Simulation summary

With r²SCAN, we obtain for Ga4Al2N5P in P3m1 a calculated E_gap of 0.0 eV.

With vdW-DF-cx, we obtain for MgS3Se2Zn4 in No. 160 (-2.4% (0001) biaxial strain, out-of-plane dimension fixed) a calculated E_gap of 1.9 eV.

Calculations on Al2GeTe4 in No. 166 with rev-vdW-DF2 yield a calculated E_gap of 0.0 eV.

With HSEsol, we obtain for Ga4SSe3 in No. 156 a calculated E_gap of 1.7 eV.

With HSE06@PBE, we obtain for F4KMgNa in No. 107 (-2.4% biaxial strain parallel to (001)) a calculated E_gap of 8.5 eV.

In experiments on LiGaO2 (Pna21), the band gap is 5.2 eV. With HSE, we obtain for lithium metagallate (LiGaO2) in No. 99 a calculated E_gap of 1.5 eV.

Calculations on CaIn2O6Zr in No. 155 (lattice fixed to that of PbIn2ZrO6) with mBJ yield a calculated E_gap of 4.1 eV.

With WC, we obtain for AlC4Nb6Si in No. 187 a calculated E_gap of 0.0 eV.